First-principles data

crystal, case, theory, remark, reactive adsorption energy from the gas (negative if exothermic) [eV]
NF3 adsorbate on a clean NiAl(110) substrate, "coverage 1.08 per nm², reacted: split into N (on Al and Ni) and 3 × F (on Al), 3 F-N bonds opened", vdW-DF2, the same calculation in r2SCAN+rVV10 missed its lab check; other products may be lower, -11.23
"acetic acid adsorbed on Si(100)-(2×1), with one H on each dimer atom", "coverage 0.85 per nm², reacted: 1 of its O on 1 Si, 1 of its C on 1 Si, inserted into a surface bond, and in the surface 1 Si-Si bond opened", HSE06-D3//r²SCAN+rVV10, not checked against measurements; other products may be lower, -0.61
WCl6 adsorbate on a hydroxylated monoclinic ZrO2(-111) surface with a bridging OH coverage of 4.5 per nm², "coverage 0.75 per nm², reacted: split into WCl5 (on O and Zr) and Cl (on Zr), 1 W-Cl bond opened", r²SCAN+rVV10, not checked against measurements; other products may be lower, -3.50
ZrCl4 adsorbed on bare bixbyite In2O3(111), "coverage 0.56 per nm², reacted: split into ZrCl3 (on In and O) and Cl (on In), 1 Zr-Cl bond opened", RPBE-D3//r²SCAN+rVV10, not checked against measurements; other products may be lower, -2.62